Ge2O7Sn2 (space group C2, No. 5)
functional: HSE06
electron Fermi-surface complexity factor calculated with the HSE06 hybrid functional: 1.1
HSE06 electron effective mass along the lightest direction: 0.74 m0
HSE06 electron effective mass along the heaviest direction: 1.71 m0
minimum vertical separation between the two lowest conduction bands near the CBM (HSE06): 2.08 eV
assured n-type complexity factor calculated with the HSE06 hybrid functional: 1.1
assured HSE06 electron DOS effective mass: 1.22 m0

Ti3Ga4 (space group I4/mmm)
functional: r²SCAN
magnetic moment per atom: 0.00 Bohr magnetons per atom

CaZn2 (space group P63/mmc), (0001) surface
functional: r²SCAN
work function: 2.31 eV

(102) BeSe4Zn3 surface (space group I-42m, No. 121)
functional: r²SCAN
γ_surf: 0.44 J/m^2